Calculated properties

formula  symmetry  system  functional  surface energy [J m-2]
Ca4Sb2S  I-42d  (112) surface  DFT (r2SCAN)  0.61
hexagonal AlHf4N3(10-13) surface  P6_3/mmc  -  DFT (r2SCAN)  2.18
cubic N7Sc8(100) surface  Fm-3m  -  DFT (r2SCAN)  1.33
orthorhombic N4ZnZr6(001) surface  Cmcm  -  DFT (r2SCAN)  2.04